Computed values

## NaLaHgF6 (P3, no. 143)
r2SCAN meta-GGA results
electron band mass: 0.71 mₑ

## C7H11O15S2Sc3 (P-1, no. 2)
r2SCAN+rVV10 results
electron band mass: 17.00 mₑ

## K2BaCd2H8 (R-3m)
r2SCAN meta-GGA results
electron band mass: 0.86 mₑ

## AgVO(AsO4) (P21/c)
r2SCAN+U results
electron band mass: 3.70 mₑ

## Sr3CeTh2N6 (C2/m)
r2SCAN meta-GGA results
electron band mass: 3.40 mₑ

## BaCaMgP2 (Cmc21, no. 36)
r2SCAN+rVV10 results
electron band mass: 0.39 mₑ

## La2CuAlS5 (Cmc21, no. 36)
r2SCAN meta-GGA results
electron band mass: 0.82 mₑ

## K3HBr2 (P-3m1)
r2SCAN+rVV10 results
electron band mass: 0.44 mₑ

## NaRhF6 (C2/m, no. 12)
r2SCAN meta-GGA results
electron band mass: 10.00 mₑ

## Ra2CaTe3 (P-3m1)
r2SCAN+rVV10 results
electron band mass: 0.39 mₑ

## Ag2CuMgCl6 (P1)
r2SCAN meta-GGA results
electron band mass: 20.00 mₑ

## RhP3O9 (P-1, no. 2)
r2SCAN meta-GGA results
electron band mass: 9.30 mₑ